Calculated properties

transition-state theory on HSE06-D3(BJ)//r2SCAN+rVV10 predicts that the reaction Si2H6(g) + Cl* → SiH3* + SiH3Cl(g) (exchange with a surface group; the two bonds swap partners) at a surface Si atom that is rebonded to a step on Cl-covered Si(001)-2×1 with rebonded SB steps (4.73 nm² cell) (remark: not checked against measurements) has a log10 of the rate of crossing the barrier in s⁻¹ (from the gas at 1 Torr, per free site, 400 °C) of -12.7, a log10 of the rate of crossing the barrier in s⁻¹ (from the gas at 1 Torr, per free site, 600 °C) of -9.3, a log10 of the rate of crossing the barrier in s⁻¹ (from the gas at 1 Torr, per free site, 800 °C) of -7.2, a log10 of the rate of crossing the barrier in s⁻¹ (from the gas at 1 Torr, per free site, 1000 °C) of -5.7, a log10 of the rate constant of crossing the barrier in s⁻¹ (from the adsorbed state, 400 °C) of -4.9 and a log10 of the rate constant of crossing the barrier in s⁻¹ (from the adsorbed state, 600 °C) of -1.1.
transition-state theory on HSE06-D3(BJ)//r2SCAN+rVV10 with a ωB97M-V cluster correction predicts that the reaction Si2Cl6(g) + H* → SiCl3* + SiHCl3(g) (exchange with a surface group; the two bonds swap partners) at a surface Ge atom next to Si on Si(001)-2×1 with H termination (cell area 2.36 nm²) (remark: not checked against measurements; a lower path may exist) has a log10 of the rate of crossing the barrier in s⁻¹ (from the gas at 1 Torr, per free site, 400 °C) of -15.4, a log10 of the rate of crossing the barrier in s⁻¹ (from the gas at 1 Torr, per free site, 600 °C) of -11.5, a log10 of the rate of crossing the barrier in s⁻¹ (from the gas at 1 Torr, per free site, 800 °C) of -9.1, a log10 of the rate of crossing the barrier in s⁻¹ (from the gas at 1 Torr, per free site, 1000 °C) of -7.4, a log10 of the rate constant of crossing the barrier in s⁻¹ (from the adsorbed state, 400 °C) of -7.4 and a log10 of the rate constant of crossing the barrier in s⁻¹ (from the adsorbed state, 600 °C) of -2.6.